Relaxed structures from a DFT study of interstitial H near the interface of Al2O3 on 4H-SiC(0001)

They can include metastable forms and reference structures, such as a clean host or a free molecule. Learned potentials proposed many of the starting structures, and made any amorphous part.

A periodic cell (Al50C75H5O81Si75, charge -1), relaxed in r2SCAN:
286
Lattice="11.0974 0 0 -0.4268 11.0892 0 0.2194 0.2714 24.2736" pbc="T T T"
C 8.167 0.772 0.116
C 0.046 0.033 0.165
C 10.314 3.052 0.198
C 7.303 3.728 0.217
C 4.28 4.43 0.19
C 6.472 6.638 0.233
C 0.416 8.181 0.184
C 5.573 9.61 0.183
C 5.168 1.5 0.32
C 3.413 7.501 0.269
C 8.641 8.875 0.279
C 2.582 10.462 0.284
C 2.221 2.324 0.366
C 1.281 5.206 0.357
C 9.446 5.954 0.42
Si 6.478 0.245 0.799
Si 0.454 1.794 0.798
Si 8.596 2.494 0.777
Si 5.6 3.254 0.846
Si 4.727 6.177 0.767
Si 1.682 6.995 0.84
Si 6.871 8.38 0.809
Si 0.859 9.871 0.842
Si 8.997 10.653 0.821
Si 7.72 5.429 0.9
Si 3.91 9.191 0.898
Si 3.485 1.054 0.984
Si 2.631 4.038 0.995
Si 10.693 4.712 1.03
Si 9.9 7.675 0.979
C 6.461 0.278 2.724
C 0.483 1.764 2.726
C 8.592 2.5 2.716
C 4.724 6.21 2.709
C 6.888 8.417 2.726
C 9.017 10.642 2.734
C 3.467 1.039 2.827
C 5.595 3.251 2.753
C 2.609 4.005 2.842
C 7.723 5.452 2.788
C 1.739 6.945 2.76
C 9.874 7.681 2.839
C 3.88 9.185 2.775
C 0.902 9.904 2.751
C 10.709 4.715 2.866
Si 1.746 0.533 3.397
Si 9.864 1.277 3.369
Si 6.886 2.009 3.36
Si 3.904 2.771 3.432
Si 0.9 3.479 3.432
Si 8.989 4.213 3.422
Si 6.008 4.98 3.386
Si 3.035 5.741 3.409
Si 0.052 6.454 3.449
Si 8.151 7.185 3.404
Si 5.172 7.93 3.364
Si 2.174 8.671 3.395
Si 10.292 9.419 3.402
Si 7.31 10.143 3.369
Si 4.337 10.891 3.41
C 1.753 0.538 5.293
C 9.867 1.283 5.279
C 6.878 2.014 5.272
C 3.897 2.761 5.315
C 0.905 3.486 5.316
C 9.001 4.228 5.311
C 6.013 4.982 5.287
C 3.037 5.726 5.305
C 0.053 6.452 5.329
C 8.152 7.194 5.298
C 5.169 7.933 5.275
C 2.181 8.671 5.295
C 10.294 9.421 5.296
C 7.307 10.147 5.274
C 4.322 10.89 5.3
Si 6.456 0.289 5.912
Si 3.463 1.032 5.922
Si 0.475 1.764 5.928
Si 8.578 2.504 5.919
Si 5.608 3.255 5.918
Si 2.613 3.995 5.931
Si 10.716 4.722 5.936
Si 7.724 5.471 5.921
Si 4.744 6.215 5.925
Si 1.759 6.949 5.94
Si 9.863 7.694 5.922
Si 6.874 8.427 5.917
Si 3.891 9.164 5.922
Si 0.904 9.902 5.925
Si 9.01 10.649 5.912
C 6.446 0.287 7.8
C 3.463 1.035 7.808
C 0.481 1.765 7.814
C 8.574 2.508 7.81
C 5.611 3.261 7.806
C 2.615 3.994 7.819
C 10.72 4.725 7.82
C 7.735 5.478 7.803
C 4.747 6.217 7.816
C 1.761 6.942 7.825
C 9.865 7.698 7.8
C 6.871 8.429 7.807
C 3.887 9.167 7.821
C 0.909 9.896 7.813
C 9.008 10.651 7.8
Si 8.141 0.78 8.441
Si 5.176 1.532 8.427
Si 2.192 2.268 8.448
Si 10.285 2.991 8.434
Si 4.327 4.489 8.441
Si 9.441 5.978 8.441
Si 8.579 8.925 8.44
Si 10.724 11.124 8.437
Si 7.315 3.768 8.453
Si 1.332 5.217 8.459
Si 6.46 6.702 8.456
Si 3.464 7.443 8.463
Si 0.475 8.169 8.451
Si 5.595 9.655 8.463
Si 2.609 10.406 8.459
C 8.119 0.776 10.338
C 5.175 1.548 10.299
C 10.273 2.98 10.314
C 4.328 4.485 10.337
C 9.46 5.995 10.311
C 6.468 6.7 10.342
C 0.485 8.156 10.342
C 8.576 8.933 10.318
C 10.728 11.111 10.322
C 2.198 2.279 10.361
C 7.326 3.792 10.366
C 1.332 5.203 10.365
C 3.455 7.44 10.364
C 5.585 9.65 10.37
C 2.607 10.422 10.368
Si 0.475 1.757 10.911
Si 8.558 2.498 10.902
Si 5.626 3.265 10.92
Si 10.693 4.721 10.938
Si 8.998 10.652 10.919
Si 6.402 0.291 10.986
Si 3.487 1.069 10.972
Si 2.625 4.003 10.958
Si 7.79 5.537 11.033
Si 4.766 6.216 10.953
Si 1.75 6.917 10.985
Si 9.861 7.717 10.963
Si 6.878 8.419 11.003
Si 3.876 9.164 10.974
Si 0.903 9.871 10.963
H 0.499 1.715 12.386
H 4.743 6.188 12.443
O 10.597 4.659 12.52
O 6.167 0.347 12.613
O 3.633 1.178 12.649
O 8.445 2.442 12.559
O 5.624 3.209 12.59
O 2.778 4.027 12.639
O 1.824 6.873 12.649
O 9.762 7.889 12.613
O 6.924 8.288 12.601
O 3.75 9.266 12.625
O 0.871 9.653 12.602
O 9.079 10.737 12.552
O 8.006 5.705 12.659
Al 4.226 10.843 13.493
Al 4.04 2.943 13.565
Al 8.129 7.423 13.563
Al 9.387 4.115 13.673
Al 2.001 8.513 13.714
Al 10.185 9.434 13.711
Al 9.578 1.05 13.771
Al 6.92 2.37 13.758
Al 2.526 5.434 13.963
O 10.339 2.627 14.153
O 10.474 11.119 14.432
O 7.962 1.027 14.594
O 5.166 2 14.642
O 7.758 3.776 14.581
O 8.735 8.87 14.624
O 2.698 10.164 14.618
O 3.94 4.43 14.73
O 2.866 7.11 14.748
O 0.482 8.817 14.837
O 2.011 1.667 14.961
O 1.256 4.548 15.002
O 9.772 5.284 15.012
Al 1.047 11.053 15.007
Al 0.683 2.781 15.15
O 5.135 10.508 15.131
O 7.588 6.819 15.222
Al 7.931 5.146 15.71
Al 6.698 11.169 15.77
Al 0.118 5.511 16.007
Al 3.82 9.654 16.088
Al 8.147 8.354 16.229
Al 4.784 1.42 16.254
Al 4.462 4.454 16.417
Al 2.84 7.213 16.512
O 10.881 2.361 16.68
O 6.258 4.431 16.744
O 0.985 6.9 16.652
Al 0.37 8.639 16.693
O 7.316 9.927 16.821
O 0.484 10.701 16.768
O 6.455 1.409 16.898
O 4.526 8.062 16.856
O 2.296 8.944 16.869
O 3.486 11.176 17.011
O 4.127 2.832 17.143
O 9.69 8.411 17.192
O 8.924 5.066 17.256
O 3.268 5.575 17.265
Al 6.811 3 17.729
O 0.35 4.702 17.663
O 7.282 7.388 17.714
Al 11.168 0.97 17.838
Al 10.034 3.572 17.766
Al 1.937 10.588 17.862
Al 5.666 7.876 18.229
O 9.481 0.315 18.29
O 1.898 1.241 18.321
O 8.465 2.834 18.283
Al 1.888 5.208 18.416
Al 8.57 6.367 18.367
Al 3.329 2.205 18.592
Al 7.369 10.44 18.61
O 0.555 8.925 18.654
O 5.653 9.575 18.878
Al 9.92 8.78 19.07
O 10.693 2.498 19.189
O 2.424 3.634 19.223
O 2.71 10.036 19.319
O 6.051 3.481 19.361
O 9.829 7.02 19.402
O 4.584 1.215 19.489
Al 9.021 1.572 19.478
O 5.351 6.505 19.534
O 7.277 0.879 19.633
O 8.224 9.235 19.591
Al 4.356 10.495 19.645
H -0.083 11.196 19.6
O 1.731 6.46 19.697
O 8.067 5.413 19.768
Al 1.821 8.449 19.824
Al 6.396 5.114 19.967
Al 1.073 2.815 20.094
Al 5.946 2.03 20.448
O 3.416 8.19 20.594
Al 9.417 6.19 20.942
O 10.165 9.451 21.005
O 1.639 1.464 21.108
O 0.643 4.181 21.137
Al 4.413 6.924 21.066
O 9.618 1.122 21.18
Al 10.8 11.25 21.246
Al 1.485 5.811 21.416
Al 8.461 9.104 21.414
O 4.516 10.365 21.435
O 1.375 9.12 21.5
O 4.503 2.589 21.63
O 3.428 5.497 21.62
O 11.009 6.815 21.74
O 8.237 7.305 21.663
O 7.238 2.338 21.805
O 6.396 5.123 21.814
O 5.723 7.89 21.88
O 9.239 4.642 22.016
Al 3.025 9.372 22.034
O 7.272 10.337 21.965
Al 3.085 1.477 22.12
Al 8.293 0.915 22.368
Al 7.64 3.938 22.526
Al -0.055 8.559 22.482
Al 5.745 9.613 22.484
Al 3.991 4.095 22.615
Al 6.856 6.764 22.58
Al 10.85 4.166 22.706
O 2.77 10.985 23.046
O -0.142 11.172 23.007
O 3.51 8.066 23.118
O 9.263 9.001 23.148
O 2.676 2.836 23.187
O 1.23 5.213 23.203
H 5.37 1.771 23.499
H 9.721 6.282 23.607

A periodic cell (Al50C75H5O81Si75, charge -1), relaxed in r2SCAN:
286
Lattice="11.0974 0 0 -0.4268 11.0892 0 0.2194 0.2714 24.2736" pbc="T T T"
C 8.101 0.777 0.206
C 10.28 3.032 0.199
C 7.257 3.723 0.233
C 4.228 4.423 0.214
C 6.447 6.642 0.224
C 0.409 8.181 0.226
C 5.566 9.624 0.183
C 0.024 0.028 0.273
C 5.122 1.498 0.343
C 1.356 5.223 0.332
C 3.417 7.502 0.268
C 8.624 8.882 0.299
C 2.554 10.457 0.285
C 2.155 2.313 0.449
C 9.419 5.958 0.393
Si 6.433 0.25 0.846
Si 8.557 2.5 0.819
Si 4.704 6.168 0.774
Si 6.852 8.381 0.812
Si 0.404 1.794 0.878
Si 5.549 3.254 0.851
Si 10.706 4.709 0.884
Si 7.701 5.433 0.89
Si 1.693 7 0.868
Si 3.898 9.193 0.894
Si 0.843 9.863 0.895
Si 8.956 10.655 0.861
Si 3.446 1.049 1.006
Si 9.882 7.666 0.983
Si 2.613 4.028 1.077
C 8.574 2.507 2.743
C 4.715 6.207 2.721
C 6.875 8.418 2.732
C 6.433 0.278 2.759
C 0.451 1.765 2.782
C 5.573 3.248 2.767
C 10.724 4.723 2.788
C 7.712 5.454 2.783
C 1.741 6.955 2.783
C 9.86 7.679 2.844
C 3.871 9.186 2.78
C 0.896 9.901 2.791
C 8.998 10.644 2.766
C 3.445 1.034 2.851
C 2.599 3.997 2.9
Si 1.727 0.534 3.426
Si 9.839 1.278 3.402
Si 6.866 2.014 3.378
Si 0.877 3.489 3.443
Si 9 4.227 3.397
Si 6 4.976 3.39
Si 3.029 5.743 3.429
Si 0.047 6.447 3.433
Si 8.14 7.183 3.405
Si 5.161 7.928 3.369
Si 2.169 8.672 3.417
Si 10.279 9.414 3.417
Si 7.29 10.142 3.386
Si 4.315 10.888 3.431
Si 3.893 2.762 3.459
C 1.742 0.538 5.318
C 9.851 1.281 5.304
C 6.868 2.014 5.288
C 3.889 2.756 5.338
C 0.89 3.49 5.33
C 9.004 4.233 5.301
C 6.009 4.978 5.294
C 3.033 5.725 5.323
C 0.046 6.447 5.324
C 8.144 7.192 5.302
C 5.161 7.931 5.282
C 2.177 8.67 5.314
C 10.285 9.418 5.31
C 7.295 10.143 5.29
C 4.309 10.886 5.318
Si 6.446 0.287 5.922
Si 3.454 1.028 5.938
Si 0.463 1.767 5.939
Si 8.569 2.51 5.924
Si 5.601 3.254 5.929
Si 2.604 3.993 5.939
Si 10.709 4.725 5.941
Si 7.721 5.468 5.919
Si 4.741 6.212 5.931
Si 1.75 6.946 5.944
Si 9.857 7.688 5.923
Si 6.866 8.422 5.923
Si 3.886 9.159 5.932
Si 0.896 9.899 5.935
Si 8.999 10.644 5.923
C 6.442 0.284 7.809
C 3.46 1.031 7.821
C 0.476 1.765 7.826
C 8.568 2.51 7.818
C 5.607 3.258 7.817
C 2.61 3.989 7.828
C 10.714 4.723 7.828
C 7.732 5.473 7.807
C 4.746 6.21 7.823
C 1.754 6.938 7.832
C 9.862 7.694 7.806
C 6.868 8.423 7.814
C 3.886 9.161 7.827
C 0.905 9.893 7.821
C 9.003 10.647 7.809
Si 8.139 0.779 8.443
Si 5.174 1.529 8.434
Si 10.279 2.991 8.441
Si 4.323 4.483 8.448
Si 9.437 5.975 8.444
Si 8.575 8.92 8.443
Si 10.719 11.121 8.439
Si 2.188 2.264 8.454
Si 7.308 3.767 8.462
Si 1.327 5.213 8.462
Si 6.458 6.696 8.462
Si 3.462 7.436 8.459
Si 0.472 8.166 8.454
Si 5.595 9.649 8.466
Si 2.608 10.4 8.457
C 8.121 0.773 10.34
C 5.178 1.541 10.305
C 10.27 2.978 10.324
C 4.328 4.477 10.345
C 9.458 5.992 10.314
C 8.576 8.929 10.322
C 10.728 11.108 10.322
C 2.2 2.269 10.366
C 7.319 3.787 10.38
C 1.332 5.196 10.368
C 6.468 6.692 10.352
C 3.458 7.43 10.356
C 0.487 8.156 10.351
C 5.589 9.642 10.373
C 2.614 10.411 10.359
Si 0.475 1.753 10.907
Si 8.552 2.495 10.906
Si 5.618 3.255 10.942
Si 10.693 4.72 10.942
Si 8.999 10.648 10.918
Si 6.408 0.284 10.984
Si 3.493 1.051 10.964
Si 2.626 3.993 10.959
Si 7.791 5.53 11.039
Si 4.764 6.208 10.954
Si 1.756 6.91 10.972
Si 9.862 7.713 10.96
Si 6.88 8.412 11.007
Si 3.88 9.151 10.96
Si 0.911 9.879 10.951
H 0.507 1.703 12.381
H 4.728 6.182 12.447
O 10.593 4.671 12.524
O 6.19 0.329 12.613
O 3.64 1.126 12.639
O 8.425 2.441 12.565
O 5.595 3.18 12.612
O 2.779 4.012 12.639
O 1.857 6.869 12.636
O 9.766 7.89 12.61
O 6.93 8.278 12.606
O 3.76 9.233 12.614
O 0.907 9.704 12.6
O 9.083 10.733 12.553
O 8.024 5.689 12.67
Al 4.273 10.81 13.485
Al 3.978 2.877 13.597
Al 8.141 7.427 13.565
Al 9.349 4.134 13.651
Al 2.052 8.487 13.673
Al 10.205 9.433 13.689
Al 9.576 1.056 13.757
Al 6.905 2.374 13.77
Al 2.592 5.455 13.925
O 10.334 2.639 14.108
O 10.526 11.144 14.395
O 7.969 1.034 14.609
O 7.739 3.787 14.588
O 8.753 8.892 14.618
O 2.748 10.16 14.588
O 5.138 1.945 14.653
O 3.941 4.401 14.747
O 2.936 7.111 14.725
O 0.502 8.725 14.74
O 2.08 1.759 14.778
Al 1.165 11.111 14.785
O 1.281 4.622 14.919
Al 0.739 2.885 14.979
O 9.78 5.251 15.029
O 5.178 10.448 15.12
O 7.62 6.825 15.23
Al 7.943 5.146 15.734
Al 6.698 11.178 15.785
Al 0.155 5.548 15.958
Al 3.861 9.632 16.078
Al 8.181 8.371 16.22
Al 4.748 1.409 16.276
Al 4.443 4.418 16.441
Al 2.888 7.183 16.492
O 0.7 10.677 16.521
O 11.071 2.508 16.575
O 1.027 6.924 16.605
Al 0.425 8.639 16.561
O 6.229 4.384 16.776
O 4.578 8.032 16.825
O 7.357 9.952 16.843
O 6.399 1.375 16.903
O 2.358 8.896 16.864
O 3.494 11.139 17.025
O 9.763 8.412 17.142
O 4.033 2.797 17.155
Al 0.276 0.956 17.332
O 8.922 5.127 17.281
O 3.267 5.563 17.295
O 0.36 4.784 17.618
Al 6.831 2.94 17.726
Al 10.061 3.65 17.69
O 7.343 7.462 17.721
O 8.541 2.706 17.886
Al 1.941 10.47 17.863
O 9.956 0.236 17.987
Al 5.683 7.84 18.206
O 1.807 1.121 18.327
Al 1.873 5.219 18.445
Al 8.651 6.453 18.381
Al 3.228 2.144 18.594
O 0.616 9.089 18.624
Al 7.26 10.315 18.634
O 5.628 9.544 18.89
Al 9.97 8.888 18.97
Al 9.22 1.451 19.052
O 10.554 2.743 19.216
O 2.313 3.582 19.211
O 7.603 0.798 19.437
O 6.122 3.489 19.39
O 9.88 7.138 19.446
O 2.71 10.079 19.371
O 4.593 1.246 19.498
O 5.42 6.526 19.475
O 8.323 9.3 19.584
O 1.639 6.456 19.736
Al 4.354 10.502 19.677
O 8.131 5.476 19.752
Al 1.839 8.424 19.844
Al 6.46 5.156 19.944
H 10.204 0.579 20.143
Al 0.947 2.857 20.112
O 3.493 8.206 20.513
Al 5.645 2.249 20.607
Al 9.418 6.213 20.982
Al 4.47 6.926 21.017
O 1.468 1.418 21.07
O 10.253 9.644 21.091
O 0.579 4.101 21.331
O 3.527 5.474 21.382
Al 8.544 9.186 21.422
O 4.554 10.393 21.444
Al 11.028 0.398 21.51
Al 1.369 5.803 21.502
O 1.436 8.946 21.532
O 4.219 2.653 21.642
O 8.268 7.384 21.663
O 7.025 2.34 21.836
O 6.406 5.224 21.772
O 5.771 7.968 21.829
O 10.962 6.784 21.857
O 7.351 10.468 21.944
O 9.799 1.799 22.011
O 9.089 4.588 21.993
Al 3.072 9.341 22.026
Al 2.899 1.47 22.172
Al 8.212 1.071 22.491
Al 10.392 3.46 22.488
Al 7.482 3.979 22.541
Al -0.023 8.612 22.534
Al 5.812 9.679 22.473
Al 6.873 6.835 22.564
Al 3.561 4.287 22.706
O 2.763 10.964 23.034
O 3.574 8.055 23.113
O 0.025 11.119 23.132
O 1.951 5.385 23.181
O 9.276 9.067 23.169
O 2.47 2.784 23.259
H 5.301 1.764 23.523
H 9.693 6.283 23.581

A periodic cell (Al50C75H5O81Si75, charge +1), relaxed in r2SCAN:
286
Lattice="11.0974 0 0 -0.4268 11.0892 0 0.2194 0.2714 24.2736" pbc="T T T"
C 8.165 0.794 0.122
C 10.321 3.077 0.239
C 7.302 3.741 0.223
C 4.272 4.437 0.185
C 6.486 6.654 0.211
C 8.71 8.911 0.212
C 5.585 9.631 0.158
C 5.163 1.515 0.317
C 3.423 7.508 0.276
C 0.456 8.184 0.28
C 2.578 10.475 0.282
C 0.063 0.108 0.352
C 2.203 2.337 0.399
C 1.285 5.235 0.392
C 9.455 5.974 0.433
Si 6.474 0.265 0.809
Si 8.597 2.519 0.802
Si 4.737 6.187 0.765
Si 6.894 8.399 0.76
Si 8.998 10.685 0.846
Si 0.455 1.853 0.931
Si 5.596 3.267 0.854
Si 7.722 5.445 0.907
Si 1.721 6.997 0.917
Si 3.921 9.205 0.891
Si 0.875 9.9 0.916
Si 3.483 1.071 0.988
Si 2.632 4.054 1.018
Si 9.908 7.688 1.01
Si 10.701 4.736 1.071
C 6.462 0.295 2.723
C 8.593 2.519 2.73
C 4.732 6.226 2.703
C 6.91 8.44 2.691
C 9.017 10.662 2.746
C 3.465 1.057 2.83
C 0.487 1.813 2.808
C 5.594 3.267 2.755
C 7.726 5.47 2.789
C 1.752 6.964 2.803
C 3.887 9.204 2.767
C 0.913 9.924 2.794
C 2.612 4.028 2.859
C 10.711 4.743 2.895
C 9.872 7.706 2.851
Si 1.752 0.561 3.434
Si 9.861 1.302 3.402
Si 6.885 2.027 3.37
Si 3.906 2.789 3.443
Si 8.989 4.234 3.441
Si 6.012 4.995 3.392
Si 3.049 5.758 3.433
Si 8.151 7.202 3.411
Si 5.185 7.948 3.351
Si 2.188 8.692 3.425
Si 10.293 9.441 3.427
Si 7.311 10.161 3.374
Si 4.338 10.909 3.415
Si 0.906 3.517 3.482
Si 0.056 6.477 3.476
C 1.756 0.557 5.316
C 9.863 1.3 5.298
C 6.877 2.03 5.277
C 3.897 2.778 5.322
C 0.908 3.514 5.349
C 9.001 4.246 5.323
C 6.015 4.997 5.289
C 3.043 5.743 5.319
C 0.053 6.474 5.346
C 8.152 7.211 5.301
C 5.176 7.95 5.264
C 2.188 8.689 5.313
C 10.294 9.44 5.309
C 7.306 10.161 5.275
C 4.322 10.906 5.3
Si 6.456 0.304 5.915
Si 3.467 1.049 5.932
Si 0.475 1.785 5.944
Si 8.574 2.522 5.932
Si 5.608 3.271 5.924
Si 2.618 4.014 5.95
Si 7.723 5.487 5.93
Si 4.75 6.233 5.929
Si 9.861 7.712 5.936
Si 6.874 8.443 5.921
Si 3.899 9.18 5.927
Si 0.906 9.919 5.939
Si 9.007 10.664 5.923
Si 10.714 4.744 5.956
Si 1.763 6.966 5.955
C 6.445 0.301 7.8
C 3.464 1.049 7.812
C 0.478 1.781 7.824
C 8.571 2.523 7.819
C 5.611 3.275 7.81
C 2.616 4.008 7.83
C 10.715 4.741 7.834
C 7.733 5.492 7.81
C 4.748 6.232 7.818
C 1.759 6.957 7.836
C 9.862 7.712 7.811
C 6.868 8.443 7.811
C 3.891 9.18 7.821
C 0.907 9.91 7.82
C 9.005 10.663 7.806
Si 8.139 0.793 8.44
Si 5.176 1.545 8.427
Si 2.19 2.281 8.45
Si 10.282 3.006 8.443
Si 4.328 4.503 8.445
Si 8.574 8.937 8.442
Si 10.721 11.138 8.439
Si 7.312 3.782 8.459
Si 1.328 5.23 8.465
Si 9.437 5.991 8.45
Si 6.457 6.715 8.46
Si 3.466 7.457 8.462
Si 0.472 8.184 8.457
Si 5.595 9.671 8.465
Si 2.611 10.418 8.454
C 8.117 0.784 10.334
C 5.173 1.557 10.299
C 10.269 2.991 10.323
C 4.325 4.496 10.339
C 9.453 6.005 10.321
C 6.462 6.707 10.345
C 8.568 8.941 10.319
C 10.722 11.124 10.321
C 2.194 2.286 10.358
C 7.32 3.798 10.376
C 1.324 5.212 10.369
C 3.454 7.452 10.363
C 0.48 8.172 10.352
C 5.582 9.667 10.378
C 2.608 10.43 10.357
Si 0.472 1.767 10.909
Si 8.555 2.502 10.896
Si 5.617 3.273 10.923
Si 2.62 4.009 10.945
Si 10.686 4.731 10.949
Si 8.993 10.658 10.906
Si 6.405 0.309 10.983
Si 3.482 1.072 10.956
Si 7.781 5.542 11.033
Si 4.761 6.225 10.955
Si 1.748 6.926 10.967
Si 9.854 7.726 10.96
Si 6.867 8.428 10.998
Si 3.874 9.176 10.966
Si 0.904 9.895 10.951
H 0.501 1.718 12.386
H 4.727 6.194 12.448
O 10.573 4.663 12.533
O 9.066 10.729 12.544
O 6.191 0.398 12.626
O 3.618 1.163 12.635
O 8.434 2.419 12.559
O 5.601 3.193 12.596
O 2.768 4.022 12.626
O 1.831 6.88 12.635
O 9.739 7.894 12.615
O 6.893 8.286 12.597
O 3.746 9.278 12.624
O 0.894 9.716 12.599
O 7.994 5.694 12.669
Al 4.012 2.913 13.545
Al 8.094 7.412 13.538
Al 4.245 10.867 13.493
Al 9.332 4.099 13.645
Al 2.036 8.51 13.646
Al 6.885 2.302 13.717
Al 10.128 9.438 13.675
Al 9.545 1.048 13.752
Al 2.543 5.435 13.914
O 10.305 2.623 14.145
O 10.438 11.11 14.436
O 7.951 1.008 14.62
O 5.099 1.911 14.623
O 7.701 3.736 14.562
O 8.664 8.888 14.599
O 2.713 10.154 14.616
O 3.915 4.392 14.722
O 2.891 7.105 14.722
O 0.479 8.788 14.743
O 1.992 1.651 14.911
O 1.247 4.553 14.941
Al 1.059 11.028 14.854
O 9.717 5.246 15.032
Al 0.687 2.799 15.057
O 5.157 10.446 15.146
O 7.552 6.802 15.22
Al 7.876 5.107 15.67
Al 6.684 11.164 15.803
Al 0.109 5.505 15.929
Al 3.817 9.613 16.058
Al 4.72 1.377 16.247
Al 8.093 8.328 16.175
Al 4.398 4.396 16.408
Al 2.839 7.169 16.477
Al 0.394 8.612 16.534
O 10.92 2.381 16.64
O 0.978 6.885 16.596
O 0.537 10.64 16.644
O 6.181 4.386 16.745
O 6.375 1.374 16.904
O 4.513 8.024 16.852
O 2.281 8.889 16.863
O 7.378 9.981 16.918
O 9.703 8.349 17.012
O 3.47 11.112 17.036
O 4.021 2.772 17.13
O 8.783 4.966 17.264
O 3.229 5.545 17.255
Al 0.191 0.933 17.556
O 0.282 4.728 17.588
Al 6.791 2.958 17.686
Al 9.992 3.565 17.715
O 7.259 7.395 17.734
Al 1.924 10.478 17.827
O 8.462 2.646 18.104
Al 5.599 7.78 18.235
O 1.81 1.11 18.364
Al 1.817 5.21 18.363
Al 8.453 6.248 18.365
O 10.01 0.28 18.605
Al 3.238 2.139 18.578
O 0.465 8.962 18.664
Al 7.189 10.302 18.71
Al 9.841 8.61 18.751
O 5.581 9.477 18.94
O 2.335 3.601 19.165
O 10.566 2.745 19.262
O 9.77 6.946 19.322
O 2.632 9.985 19.341
Al 9.082 1.597 19.446
O 6.054 3.434 19.353
O 4.542 1.171 19.484
O 5.289 6.471 19.55
O 7.378 0.786 19.602
O 8.317 9.203 19.556
O 1.659 6.445 19.672
Al 4.271 10.448 19.663
O 7.995 5.392 19.815
Al 1.718 8.414 19.846
H 9.926 10.564 19.912
Al 6.321 5.073 19.994
Al 0.972 2.93 20.087
Al 5.84 2.037 20.472
O 3.313 8.154 20.635
O 10.126 10.161 20.829
Al 9.372 6.197 20.933
O 1.492 1.488 21.047
Al 4.372 6.931 21.111
O 0.649 4.22 21.21
O 9.569 1.409 21.289
Al 1.498 5.815 21.419
Al 8.573 9.211 21.396
O 4.486 10.331 21.432
O 1.257 9.074 21.545
Al 11.12 0.574 21.619
O 4.375 2.578 21.606
O 3.392 5.481 21.611
O 10.972 6.839 21.705
O 8.273 7.409 21.664
O 7.113 2.349 21.808
O 6.371 5.149 21.826
O 5.707 7.902 21.86
O 7.305 10.359 21.94
O 9.211 4.684 22.038
Al 2.951 1.485 22.146
Al 2.959 9.353 22.052
Al 8.202 0.985 22.394
Al 7.604 3.958 22.538
Al 5.754 9.624 22.463
Al 3.924 4.087 22.638
Al 6.871 6.805 22.557
Al 0.086 8.369 22.683
Al 10.827 4.22 22.762
O 9.489 9.144 23.034
O 2.724 10.979 23.022
O 3.462 8.029 23.116
O 0.452 0.472 23.215
O 2.576 2.856 23.199
O 1.196 5.317 23.232
H 5.354 1.78 23.497
H 9.713 6.287 23.618
